First-principles data

| Compound | Case | Method | Remark | Binding energy offset of the aluminum 2p3/2 photoemission peak from the substrate's own peak [eV] |
|---|---|---|---|---|
| a-Al$_{2}$O$_{3}$ (7.2 F/nm²) | surface Al atom (bonded to 2 F and 2 O, and to C of the adsorbate; 1.0 Å below the adsorbate-free surface's top heavy atom) beside intact adsorbed InMe3, surface coverage 0.90 nm⁻² | PBEsol ΔSCF on r2SCAN+rVV10 geometries | its lab check passed, but had no case like this; one small patch, and a learned potential made the glass; the surface is metastable, as it has a lower form; at best metastable, as a reacted form is lower; a bond of the surface opens | -0.18 |